DFT results

crystal  symmetry  case  method  remark  result
MnRuCoSn  No. 216  -  DFT-r2SCAN  -  DOS within ~0.4 eV of EF 0.807 states/eV per atom; degree of spin polarisation around EF 20.21 %; largest atomic spin magnetic moment 3.560 Bohr magnetons
A15 Nb3Ir  -  Au_Nb, 1 in 24  DFT-r2SCAN  -  DOS within ~0.4 eV of EF 0.685 states/eV per atom
Ba6RhPd2Au  No. 146  neutral Pd_i, 30-atom cell  DFT-r2SCAN  -  DOS within ~0.4 eV of EF 0.542 states/eV per atom
WFePd6  No. 123  -  DFT-r2SCAN  -  DOS within ~0.4 eV of EF 0.712 states/eV per atom; degree of spin polarisation around EF -36.94 %; largest atomic spin magnetic moment 3.547 Bohr magnetons
Hf2PbC  No. 194  -  optB88-vdW  -  DOS within ~0.4 eV of EF 0.375 states/eV per atom
Mo4Pt3Ag  No. 35  neutral V_Ag, 32-atom cell  DFT-HSE06  -  DOS within ~0.4 eV of EF 0.515 states/eV per atom
Ba5Ga2Al3Sn  P-6m2  -  DFT-PBEsol  doubtful  DOS within ~0.4 eV of EF 0.443 states/eV per atom
In6AsSb5  P4mm  -  r²SCAN+rVV10  doubtful  DOS within ~0.4 eV of EF 0.277 states/eV per atom